{"compound": "CdHg3Zn2S6", "space_group": "Cm", "system": "neutral Cd-on-Zn antisite (site 1 of 2), 36-atom cell, from the pure elements", "method": "DFT (LDA)", "defect formation energy [eV]": 0.13}
{"compound": "Ba8Sb5Te", "space_group": "I-4, #82", "system": "Te(Sb)⁰ (site 1 of 2), 28-atom cell, μ_i = μ_i(pure element)", "method": "DFT-HSE06", "remark": "doubtful: it includes the strain energy of another functional's geometry", "defect formation energy [eV]": -2.28}
{"compound": "Ca2PtO4", "space_group": "Cmmm", "system": "neutral O vacancy (5-fold site), 28-atom cell, from the pure elements", "method": "DFT-r2SCAN", "defect formation energy [eV]": 3.78}
{"compound": "V2Ru3Ir3", "space_group": "P-6m2, #187", "system": "Ir(V)⁰ (site 2 of 2), 24-atom cell, μ_i = μ_i(pure element)", "method": "mBEEF", "remark": "doubtful: it includes the strain energy of another functional's geometry", "defect formation energy [eV]": 0.55}
{"compound": "BaMnPF", "space_group": "P4/nmm", "system": "neutral H interstitial, 32-atom cell, from the pure elements", "method": "DFT-HSE06", "remark": "doubtful: it includes the strain energy of another functional's geometry", "defect formation energy [eV]": 0.70}
{"compound": "YSeF", "space_group": "P4/nmm, #129", "system": "V(Se)⁰, 24-atom cell, μ_i = μ_i(pure element)", "method": "MS-B86bl", "remark": "doubtful: it includes the strain energy of another functional's geometry", "defect formation energy [eV]": 3.84}
{"compound": "ScHf2Mn9", "space_group": "C2/m, #12", "system": "Mn(Hf)⁰, 36-atom cell, μ_i = μ_i(pure element)", "method": "SevenNet-0 (machine-learned potential)", "defect formation energy [eV]": 1.33}
{"compound": "CaSb", "space_group": "P63/mmc", "system": "neutral Sb vacancy, 32-atom cell, Sb-rich", "method": "r2SCAN-L", "remark": "doubtful: it includes the strain energy of another functional's geometry", "defect formation energy [eV]": 0.72}
{"compound": "Cu2GeTe3", "space_group": "P1, #1", "system": "Te(Ge)⁰ (site 1 of 4), 24-atom cell, μ_i = μ_i(pure element)", "method": "DFT-HSE06", "remark": "doubtful: it includes the strain energy of another functional's geometry", "defect formation energy [eV]": 1.36}
{"compound": "Ba6Ag5Ga", "space_group": "C2/m, #12", "system": "V(Ag)⁰ (site 3 of 3), 24-atom cell, μ_i = μ_i(pure element)", "method": "r2SCAN+SOC", "remark": "doubtful: it includes the strain energy of another functional's geometry", "defect formation energy [eV]": 0.43}
{"compound": "pyrochlore Hg2Sb2O7", "system": "V(O)⁰ (4-fold site), 44-atom cell, μ_i = μ_i(pure element)", "method": "MS-B86bl", "remark": "doubtful: it includes the strain energy of another functional's geometry", "defect formation energy [eV]": 1.33}
{"compound": "Nb2MoVS8", "space_group": "Pmm2, #25", "system": "Mo(Nb)⁰ (site 1 of 2), 24-atom cell, μ_i = μ_i(pure element)", "method": "SevenNet-l3i5 (machine-learned potential)", "remark": "doubtful: it includes the strain energy of another functional's geometry", "defect formation energy [eV]": 0.37}
{"compound": "HfZrCu6", "space_group": "Pmm2", "system": "neutral Zr vacancy, 32-atom cell, from the pure elements", "method": "DFT-r2SCAN", "defect formation energy [eV]": 2.64}
{"compound": "ScCu5Ga7", "space_group": "C2, #5", "system": "V(Ga)⁰ (next to 6 Cu, 7 Ga and 1 Sc), 26-atom cell, μ_i = μ_i(pure element)", "method": "DFT-r2SCAN", "defect formation energy [eV]": 1.19}
{"compound": "Hf2Pd", "space_group": "Fd-3m, #227", "system": "V(Pd)⁰, 24-atom host supercell, Pd-rich regime", "method": "DFT (LDA)", "remark": "doubtful: it includes the strain energy of another functional's geometry", "defect formation energy [eV]": 3.38}
{"compound": "Sr3ZrAl2O9", "space_group": "P-3m1", "system": "neutral Al vacancy, 45-atom cell, from the pure elements", "method": "DFT-PBEsol", "defect formation energy [eV]": 13.59}
{"compound": "ZrIrAs", "space_group": "P31m", "system": "neutral As vacancy (next to 6 Ir and 3 Zr), 27-atom cell, from the pure elements", "method": "r2SCAN+rVV10", "remark": "doubtful: it includes the strain energy of another functional's geometry", "defect formation energy [eV]": -0.07}
{"compound": "BaAg2GeSSe3", "space_group": "P1", "system": "neutral Se-on-S antisite, 32-atom cell, from the pure elements", "method": "DFT-r2SCAN", "defect formation energy [eV]": 0.19}
{"compound": "Y5Bi4S", "space_group": "I4/m, #87", "system": "V(Y)⁰ (next to 4 Bi and 2 S), 30-atom cell, μ_i = μ_i(pure element)", "method": "DFT (LDA)", "remark": "doubtful: it includes the strain energy of another functional's geometry", "defect formation energy [eV]": 2.80}
{"compound": "ZrIrGa5", "space_group": "P4/mmm, #123", "system": "V(Ir)⁰, 28-atom cell, μ_i = μ_i(pure element)", "method": "mBEEF", "remark": "doubtful: it includes the strain energy of another functional's geometry", "defect formation energy [eV]": 2.52}
{"compound": "Hf2Ta3VC6", "space_group": "C2/m, #12", "system": "B(i)⁰, 36-atom cell, μ_i = μ_i(pure element)", "method": "SOGGA", "remark": "doubtful: it includes the strain energy of another functional's geometry", "defect formation energy [eV]": 1.86}
{"compound": "FeZrAs2", "space_group": "P4/nmm, #129", "system": "As(i)⁰, 32-atom cell, μ_i = μ_i(pure element)", "method": "vdW-DF-cx", "remark": "doubtful: it includes the strain energy of another functional's geometry", "defect formation energy [eV]": 4.72}
{"compound": "K3YCl6", "space_group": "R-3, #148", "system": "Ne(i)⁰, 30-atom cell, μ_i = μ_i(pure element)", "method": "DFT-r2SCAN", "remark": "doubtful: the cell, or its vacuum, may be too small for this result", "defect formation energy [eV]": 0.17}
{"compound": "TiMo7", "space_group": "R-3m, #166", "system": "Ti(Mo)⁰ (site 2 of 3), 32-atom host supercell, Ti-rich regime", "method": "DFT (LDA)", "remark": "doubtful: it includes the strain energy of another functional's geometry", "defect formation energy [eV]": -0.50}
{"compound": "Y6P5As", "space_group": "C2/m, #12", "system": "V(P)⁰ (site 1 of 3), 36-atom cell, μ_i = μ_i(pure element)", "method": "DFT-HSE06", "remark": "doubtful: it includes the strain energy of another functional's geometry", "defect formation energy [eV]": 3.41}
{"compound": "SrYCuS3", "space_group": "Cmcm, #63", "system": "V(Y)⁰, 36-atom cell, μ_i = μ_i(pure element)", "method": "SOGGA", "remark": "doubtful: it includes the strain energy of another functional's geometry", "defect formation energy [eV]": 7.98}
{"compound": "Mg4RhPd2Au", "space_group": "R-3m, #166", "system": "Mg(Rh)⁰, 32-atom cell, μ_i = μ_i(pure element)", "method": "DFT-r2SCAN", "remark": "doubtful", "defect formation energy [eV]": 1.08}
{"compound": "In7GaPAs7", "space_group": "P1, #1", "system": "V(In)⁰ (site 3 of 7), 32-atom cell, μ_i = μ_i(pure element)", "method": "r2SCAN+rVV10", "remark": "doubtful: it includes the strain energy of another functional's geometry", "defect formation energy [eV]": 3.73}
{"compound": "Ga5AlAs2Sb4", "space_group": "Pmm2", "system": "neutral H interstitial, 24-atom cell, from the pure elements", "method": "DFT-r2SCAN", "defect formation energy [eV]": 1.50}
{"compound": "MgPt2Ni", "space_group": "P4/mmm, #123", "system": "Ni(Pt)⁰, 32-atom cell, μ_i = μ_i(pure element)", "method": "SevenNet-l3i5 (machine-learned potential)", "defect formation energy [eV]": 0.83}
{"compound": "BaSrMg4", "space_group": "F-43m", "system": "neutral Sr vacancy, 24-atom cell, from the pure elements", "method": "DFT-r2SCAN", "remark": "doubtful", "defect formation energy [eV]": 1.68}
{"compound": "Rh3CuAl2", "space_group": "P4/mmm, #123", "system": "V(Rh)⁰ (8-fold site), 24-atom cell, μ_i = μ_i(pure element)", "method": "DFT-HSE06", "remark": "doubtful: it includes the strain energy of another functional's geometry", "defect formation energy [eV]": 1.77}